- Ga₂O₃ (amorphous), O atom (bonded to 3 Ga; 3.63 Å from the defect) at an O vacancy (charge +2; the missing O was bonded to 3 Ga; nearest metals Ga at 2.1 Å, Ga at 2.1 Å, Ga at 2.2 Å, Ga at 3.1 Å and Ga at 3.1 Å): r²SCAN (remark: not checked against measurements; a learned potential made the glass; without the cell's charged background, about 0.2 eV higher per unit of positive charge; with the core hole its sign may differ) initial-state O 1s core-level binding energy shift relative to the O average in the defect-free film 0.30 eV, initial-state O 1s core-level binding energy shift relative to the same atom in the defect-free structure 0.21 eV
- reaction ZrCl4(g) + 3 Al(CH3)3(g) → ZrAl3(s) + 5/2 C2H6(g) + 4 CH3Cl(g): RPBE//rev-vdW-DF2 (remark: this method missed its lab check, putting depositions too far uphill) electronic energy of reaction 3.08 eV, Gibbs free energy change at 200 °C for gaseous reactants and products each at 1 bar 2.88 eV, Gibbs free energy change at 300 °C for gaseous reactants and products each at 1 bar 2.78 eV, Gibbs free energy change at 400 °C for gaseous reactants and products each at 1 bar 2.70 eV
- polar orthorhombic HfO₂ in Pca2₁, oxygen-hydrogen pair (Oᵢ–Hᵢ), charge -1, at a 3-fold site of O, C1 symmetry, local vibrational mode: the 2nd highest of 3, a bend or wag of H across its bond to O: r²SCAN harmonic vibrational frequency 1110 cm-1, harmonic wavenumber after ¹⁶O → ¹⁸O isotopic substitution of the defect's oxygen 1107 cm-1
- gaseous Mo(CO)5(thf)⁻, doublet, in loosely held pieces, anion of: pentacarbonyl(tetrahydrofuran)molybdenum: ωB97X-D3(BJ) ZPE 4.325 eV